Computed values

[LAK on r²SCAN geometries] amorphous oxide of In and Ga in the atomic ratio 1:1, Ga atom (bonded to 5 O; 2.65 Å from the defect) at interstitial H (charge -1; as a hydroxyl; nearest metals Ga at 2.3 Å, Ga at 2.6 Å, In at 2.6 Å, Ga at 2.6 Å and In at 2.7 Å) (remark: such values missed their lab check; a learned potential made the glass; metals trap two of the electrons, and in HSE06 such forms are almost never as stable as charge +1; includes a lasting rearrangement of the glass): ⁷¹Ga QCC (C_Q) = 12.5 MHz
[DFT-r2SCAN] amorphous oxide of Ga and Zn in the atomic ratio 5:1, Ga atom (bonded to 4 O; 2.47 Å from the defect) at an O vacancy with one H 4.0 Å away (charge +1; as H on metal; the missing O was bonded to 3 Ga; the metals nearest to the vacant site are Ga at 1.7 Å, Ga at 2.1 Å, Ga at 2.4 Å, Ga at 3.0 Å and Ga at 3.4 Å) (remark: such values missed their lab check; a learned potential made the glass; includes a lasting rearrangement of the glass; the sign means little, as η is near 1): ⁷¹Ga QCC (C_Q) = 16.0 MHz, asymmetry parameter η of the electric field gradient tensor = 0.93
[HSE06 on r²SCAN geometries] Ga₂O₃ in the amorphous state, Ga atom (bonded to 4 O; 3.07 Å from the defect) at an O vacancy (charge +2; the missing O was bonded to 3 Ga; nearest metals Ga at 1.6 Å, Ga at 2.1 Å, Ga at 2.2 Å, Ga at 3.1 Å and Ga at 3.3 Å) (remark: such values missed their lab check; a learned potential made the glass; includes a lasting rearrangement of the glass; the sign means little, as η is near 1): ⁷¹Ga QCC (C_Q) = -15.0 MHz
[HSE06 on r²SCAN geometries] amorphous InGaZnO4, Ga atom (bonded to 5 O; 2.67 Å from the defect) at interstitial H (charge -1; as a hydroxyl; nearest metals Ga at 2.6 Å, Ga at 2.7 Å, In at 2.9 Å, Ga at 3.0 Å and Ga at 3.4 Å) (remark: such values missed their lab check; a learned potential made the glass; metals trap two of the electrons, and in HSE06 such forms are almost never as stable as charge +1; includes a lasting rearrangement of the glass; the sign means little, as η is near 1): ⁷¹Ga QCC (C_Q) = -23.1 MHz
[LAK on r²SCAN geometries] a-In–Ga–Zn–O with cation ratio In:Ga:Zn = 1:2:1, Ga atom (bonded to 5 O; to 4 O without the defect; 3.24 Å from the defect) at interstitial H (charge -1; as H on metal; nearest metals Ga at 1.6 Å, Ga at 1.8 Å, Ga at 2.8 Å, In at 3.0 Å and Ga at 3.2 Å) (remark: such values missed their lab check; a learned potential made the glass; usually not the lowest form at this charge; the sign means little, as η is near 1): ⁷¹Ga QCC (C_Q) = 20.2 MHz
[LAK on r²SCAN geometries] amorphous In-Ga-Zn oxide (In:Ga:Zn = 2:3:1), Ga atom (bonded to 5 O at 1.87 to 2.15 Å), defect-free, quenched sample 7 (remark: such values missed their lab check; a learned potential made the glass): ⁷¹Ga QCC (C_Q) = 30.0 MHz
[HSE06 on r²SCAN geometries] amorphous oxide of In and Ga in the atomic ratio 1:5, Ga atom (bonded to 5 O; 2.39 Å from the defect) at interstitial H (charge +1; as a hydroxyl; nearest metals Ga at 2.4 Å, Ga at 2.5 Å, Ga at 2.9 Å, In at 3.0 Å and Ga at 3.1 Å) (remark: such values missed their lab check; a learned potential made the glass; includes a lasting rearrangement of the glass): ⁷¹Ga QCC (C_Q) = -21.7 MHz
[LAK on r²SCAN geometries] amorphous oxide of In and Ga in the atomic ratio 1:2, Ga atom (bonded to 4 O at 1.80 to 1.90 Å) (the 4th highest in coupling of 5 such), pristine structure from quench run 6 (remark: such values missed their lab check; a learned potential made the glass): ⁷¹Ga QCC (C_Q) = -15.8 MHz
[LAK on r²SCAN geometries] amorphous oxide of In and Ga in the atomic ratio 2:1, Ga atom (bonded to 4 O at 1.83 to 1.90 Å), pristine structure from quench run 6 (remark: such values missed their lab check; a learned potential made the glass): ⁷¹Ga QCC (C_Q) = 9.9 MHz
[DFT-r2SCAN] amorphous oxide of Ga and Zn in the atomic ratio 2:1, Ga atom (bonded to 4 O; 3.10 Å from the defect) at interstitial H (charge -1; as H on metal; nearest metals Zn at 1.7 Å, Zn at 1.7 Å, Ga at 2.5 Å, Ga at 3.1 Å and Ga at 3.3 Å) (remark: such values missed their lab check; a learned potential made the glass; usually not the lowest form at this charge; includes a lasting rearrangement of the glass): ⁷¹Ga QCC (C_Q) = -17.2 MHz, asymmetry parameter η of the electric field gradient tensor = 0.50
[HSE06 on r²SCAN geometries] a-In–Ga–Zn–O with cation ratio In:Ga:Zn = 1:3:6, Ga atom (bonded to 4 O; 2.50 Å from the defect) at interstitial H (charge -1; as a hydroxyl; nearest metals Ga at 2.5 Å, Zn at 2.5 Å, In at 3.0 Å, In at 3.0 Å and Ga at 3.0 Å) (remark: such values missed their lab check; a learned potential made the glass; it may ionize in a larger cell; metals trap two of the electrons, and in HSE06 such forms are almost never as stable as charge +1): ⁷¹Ga QCC (C_Q) = -9.6 MHz
[DFT-r2SCAN] amorphous oxide of Ga and Zn in the atomic ratio 1:1, Ga atom (bonded to 4 O; 3.00 Å from the defect) at an O vacancy holding two H (charge 0; as two H on metals; the missing O was bonded to 2 Ga and 1 Zn; nearest metals Ga at 1.8 Å, Ga at 2.1 Å, Zn at 2.1 Å, Ga at 3.5 Å and Zn at 3.7 Å) (remark: such values missed their lab check; a learned potential made the glass): ⁷¹Ga QCC (C_Q) = 8.7 MHz, asymmetry parameter η of the electric field gradient tensor = 0.74
[HSE06 on r²SCAN geometries] a-In–Ga–Zn–O with cation ratio In:Ga:Zn = 1:4:1, Ga atom (neighbours O at 1.84, 1.88, 1.94 and 1.94 Å; nearest metal Ga at 3.17 Å; 1.95 Å from the defect) at an O vacancy (charge +2; the missing O was bonded to 2 Ga and 2 Zn; nearest metals Ga at 2.0 Å, Zn at 2.4 Å, Ga at 2.8 Å, Zn at 2.9 Å and Zn at 3.3 Å) (remark: such values missed their lab check; a learned potential made the glass): ⁷¹Ga QCC (C_Q) = 43.3 MHz, asymmetry parameter η of the electric field gradient tensor = 0.18
[LAK on r²SCAN geometries] a-In–Ga–Zn–O with cation ratio In:Ga:Zn = 1:3:2, Ga atom (with a share of the trapped electrons; neighbours O at 1.87, 1.90 and 1.94 Å; nearest metal Ga at 2.66 Å; 1.6 Å from the defect) at an O vacancy (charge 0; the missing O was bonded to 2 Ga and 1 Zn; nearest metals Ga at 1.5 Å, Ga at 1.6 Å, Zn at 1.9 Å, Ga at 3.5 Å and Zn at 3.5 Å) (remark: such values missed their lab check; a learned potential made the glass; the sign means little, as η is near 1): ⁷¹Ga QCC (C_Q) = 14.0 MHz, asymmetry parameter η of the electric field gradient tensor = 0.92
[LAK on r²SCAN geometries] a-In–Ga–Zn–O with cation ratio In:Ga:Zn = 2:1:1, Ga atom (bonded to 4 O; to 5 O without the defect; 2.66 Å from the defect) at an O vacancy holding two H (charge +2; as one H on metal and a hydroxyl; the missing O was bonded to 1 In, 2 Ga and 1 Zn; nearest metals Ga at 1.7 Å, Zn at 2.0 Å, In at 2.2 Å, Ga at 2.9 Å and In at 3.8 Å) (remark: such values missed their lab check; a learned potential made the glass): ⁷¹Ga QCC (C_Q) = -28.8 MHz
[DFT-r2SCAN] amorphous oxide of Ga and Zn in the atomic ratio 1:2, Ga atom (bonded to 4 O; 2.46 Å from the defect) at interstitial H (charge +1; as a hydroxyl; nearest metals Zn at 2.3 Å, Zn at 2.4 Å, Ga at 2.5 Å, Zn at 2.5 Å and Zn at 2.5 Å) (remark: such values missed their lab check; a learned potential made the glass): ⁷¹Ga QCC (C_Q) = -12.4 MHz, asymmetry parameter η of the electric field gradient tensor = 0.43